Simulation summary

Calculations on the (0 1 0) Rb2PdP2 surface (Cmcm) with r²SCAN+rVV10 yield a surface energy γ of 0.34 J m⁻².
With r²SCAN+rVV10, we obtain for Bi2Sn3Te6 (C2/m) a K_0 of 34 GPa.